First-principles data

At the r²SCAN level, Dy₄Bi₂S₉ (Pnma) shows a distance to the next valence band of 0.00 eV.
According to r²SCAN, Ti2V4C3S3 (C2/c) has an electrons per atom (filled shells, S 3p) of 4.6 and a band centre from the Fermi level (filled shells, S 3p) of -5.33 eV.